## TiN(111), with a full layer of O in the places of the next N, and H on one O in three, carrying the product of O-H* + RuCp2 → O-Ru(C5H5)* + CpH, reaction Ru(C5H5)* + H2 → RuH* + CpH, 0.93 nm² supercell
rev-vdW-DF2//r²SCAN+rVV10 results
remark: not checked against measurements
reaction energy from the separated reactants to the separated products: 3.06 eV
net reaction energy with reactants and products at infinite separation and the surface annealed: 2.53 eV

## dissociation of adsorbed cyclo[CCCH2CH2CHCHCH2CH] into cyclo[CCCH2CH2CCHCH2CH]* and H* on Rh(211)
RPBE//rev-vdW-DF2 results
remark: not checked against measurements
surface reaction energy ΔE, each adsorbate in its own cell: 0.49 eV

## the reaction CHCHCHCHC* → CHCHCCHC* + H* on Co(0001)
rev-vdW-DF2 results
remark: not checked against measurements
surface reaction energy ΔE, each adsorbate in its own cell: 0.07 eV

## pristine Ru(0001), reaction HfCp(NMe2)3 → C11H22HfN3* + H* (by C-H scission; HfCp(NMe2)3 = (cyclopentadienyl)tris(dimethylamido)hafnium) at a full inhibitor layer of butanal (bound by butanal → C4H7O* + ½ H2; 3.8 per nm²), 1.57 nm² supercell
rev-vdW-DF2//r²SCAN+rVV10 results
remark: not checked against measurements; a product has no bond to the surface, and might desorb
adsorbed-product state energy with respect to the isolated reactants: -0.05 eV

## OH-terminated β-Ga2O3(010) with 5.8 terminal OH/nm² plus 5.8 bridging OH/nm², reaction O-H* + ZnCl2 → O-ZnCl* + HCl (first ligand exchange), 1.37 nm² surface cell
rev-vdW-DF2//r²SCAN+rVV10 results
remark: not checked against measurements
reaction energy from separated reactants to separated products: -0.56 eV
E_rxn with the gaseous product still adsorbed, relative to the separated reactants: -0.97 eV
E_des of the gaseous product: 0.42 eV

## a-Al2O3 (7.2 OH/nm²), reaction B2H6 → B2H6* (in which its B-H bond parts), 1.11 nm² supercell
r²SCAN+rVV10 results
remark: not checked against measurements; one patch of a glass that a learned potential made; other bonds change too; the slab has a lower form
adsorbed-product state energy with respect to the isolated reactants: -0.96 eV

## otherwise clean Si(001)-2×1, strained by −3.0% in its plane, reaction SiH3* → SiH2* + H* (decomposition of an adsorbed fragment; the group's H moves to a surface Si atom that is three or more bonds from its site, and its Si atom bonds to a surface Si atom that is two bonds from its site) at the two atoms of one dimer (Si-SiH3 and Si-H), 2.22 nm² cell
RPBE//r²SCAN+rVV10 results
remark: not checked against measurements
reaction energy to the product, at the best site found: -0.72 eV

## SiH(CH3)2* → Si(CH3)2* + H* on Ni(111)
r²SCAN+rVV10//rev-vdW-DF2 results
remark: not checked against measurements
surface reaction energy ΔE, each adsorbate in its own cell: -0.16 eV

## reaction Ir(C2H4)2(Cp)* + O* → Ir(cyclo[CCHCHCHCH])(C2H4)2* + OH* on Ir(211)
r²SCAN+rVV10//rev-vdW-DF2 results
remark: this method puts whole depositions too far uphill
surface reaction energy ΔE, each adsorbate in its own cell: -1.88 eV

## reaction Ti(N(CH3)2)2(C2H5)Cl* → Ti(N(CH3)2)2(C2H4)Cl* + H* on Al-terminated Al3Ti(110)
rev-vdW-DF2 results
remark: this method puts whole depositions too far uphill
surface reaction energy ΔE, each adsorbate in its own cell: 0.46 eV

## surface reaction SiH3SiH_ads → SiH3_ads + SiH_ads at the Ni/Si-terminated (111) surface of NiSi
RPBE//rev-vdW-DF2 results
remark: not checked against measurements
surface reaction energy ΔE, each adsorbate in its own cell: -0.97 eV

## dissociation of adsorbed CH3NH2 into adsorbed CH2NH2 and an adsorbed H atom on Si-terminated PtSi(011) (axes b < a < c)
rev-vdW-DF2 results
remark: not checked against measurements
surface reaction energy ΔE, each adsorbate in its own cell: 0.00 eV

## reaction cyclo[CH2CH2CH2CH2CH2]* → cyclo[CH2CH2CH2CH2CH]* + H* on Si-terminated hexagonal MoSi2(10-11)
optB88-vdW//rev-vdW-DF2 results
remark: not checked against measurements
surface reaction energy ΔE, each adsorbate in its own cell: -0.28 eV

## the reaction CH3N* → CH3* + N* on Si-terminated C49-TiSi2(021) (axes a < c < b)
r²SCAN+rVV10//rev-vdW-DF2 results
remark: not checked against measurements
surface reaction energy ΔE, each adsorbate in its own cell: -0.93 eV

## dissociation of adsorbed cyclo[C(CH2CH3)(SiCl3)CHCHCHCH] into adsorbed EtCp and SiCl3 on the Ni-terminated δ-Ni2Si(100) surface (lattice parameters b < a < c)
rev-vdW-DF2 results
remark: not checked against measurements
surface reaction energy ΔE, each adsorbate in its own cell: -1.20 eV

## the reaction BOH* → OH* + B* on W(110)
optB88-vdW//rev-vdW-DF2 results
remark: not checked against measurements
surface reaction energy ΔE, each adsorbate in its own cell: 0.12 eV

## a-TiO2 (4.1 OH/nm²), reaction HfCp2Me2 → Hf(C5H5)2Me* + Me* (HfCp2Me2 = bis(cyclopentadienyl)dimethylhafnium), 1.46 nm² supercell
HSE06-D3(BJ)//r²SCAN+rVV10 results
remark: not checked against measurements; one patch of a glass that a learned potential made
adsorbed-product state energy with respect to the isolated reactants: -1.76 eV

## Br-covered Mo(110) (0.9 Br atoms per nm² on the terrace), etch step *MoBr3 + *Br → MoBr4(g) (the Mo is an adatom, and takes Br from the terrace), 1.12 nm² surface cell
RPBE//r²SCAN+rVV10 results
remark: not checked against measurements; the initial surface has a lower form; the open-shell product is less sure
ΔE_rxn including desorption of the products: 4.28 eV

## reaction Ta(N(CH3)2)N* + H* → TaN* + HN(CH3)2* on N-terminated ε-TaN(10-11)
rev-vdW-DF2 results
remark: this method puts whole depositions too far uphill
surface reaction energy ΔE, each adsorbate in its own cell: 1.04 eV

## pristine Cu(111), reaction [C11H19O2]* + Ru(tmm)(CO)3 → [C11H19O2]Ru(tmm)(CO)2* + CO (Ru(tmm)(CO)3 = tricarbonyl(trimethylenemethane)ruthenium) at a full inhibitor layer of 2,2,6,6-tetramethyl-3,5-heptanedione (enol) (bound by Hthd → C11H19O2* + ½ H2; 1.3 per nm²), 1.48 nm² supercell
optB88-vdW//r²SCAN+rVV10 results
remark: not checked against measurements
adsorbed-product state energy with respect to the isolated reactants: 0.59 eV
reaction energy from the separated reactants to the separated products: 1.08 eV

## the reaction Al(CH3CH(CH2)CH3)I2* → AlI2* + CH3CH(CH2)CH3* on Al-terminated θ-CuAl2(001)
optB88-vdW//rev-vdW-DF2 results
remark: this method puts whole depositions too far uphill
surface reaction energy ΔE, each adsorbate in its own cell: 0.15 eV

## dissociation of adsorbed CH3OH into adsorbed CH3 and OH on the Si-terminated NiSi2(111) surface
optB88-vdW//rev-vdW-DF2 results
remark: not checked against measurements
surface reaction energy ΔE, each adsorbate in its own cell: -2.14 eV

## amorphous Si36N22C28H54 (SiCN:H, [H] = 39 at.%), reaction Si-N + CH3OH → Si-OCH3 + H-N of one molecule with one Si-N bond, one scissile bond of 1.79 Å chosen for a low-energy product, 4 N around the attacked Si, 3 Si around the leaving N at 112° and 127° to the scissile bond
PBE0-D3(BJ) on r²SCAN+rVV10 geometries results
remark: the same calculation in r2SCAN+rVV10 missed its lab check on reaction energies; the glass is a bond-switching model
ΔE_r with respect to the isolated gas molecule and the empty glass host (exothermic if < 0): -1.81 eV

## hydroxylated monoclinic ZrO2(-111) facet bearing 4.5 bridging OH groups per square nanometer, reaction O-H* + Mo(NtBu)2(NMe2)2 → O-Mo(NtBu)2(NMe2)* + HNMe2 (Mo(NtBu)2(NMe2)2 = bis(tert-butylimido)bis(dimethylamido)molybdenum), 1.33 nm² supercell
ωB97M-V//r²SCAN+rVV10 results
remark: not checked against measurements
adsorbed-product state energy with respect to the isolated reactants: -1.62 eV
reaction energy from the separated reactants to the separated products: -1.65 eV
product desorption energy: -0.02 eV